Calculated properties

Ta3WMn2, (101) thin film, ≈12-Å-thick layer, film plane {310} in the underlying cubic frame, outermost Mn exchanged for Fe by HISS -> net magnetization 0.21 μB per atom
CoCu6 (space group R-3) by HSE12s -> net magnetization 0.29 μB per atom
(001) CoVO4 surface (space group C2/m, #12), 5.9 Å thick film by r²SCAN -> net magnetization 0.50 μB per atom
(100) UPtGe surface (space group Imm2, #44), 6.5 Å thick film by GGA-PBEsol -> net magnetization 0.78 μB per atom